Computed values

According to PBE, GaInAs2 (C2/m, No. 12) has a mean distance from the As site to its 8 nearest neighbours of 3.018 Å.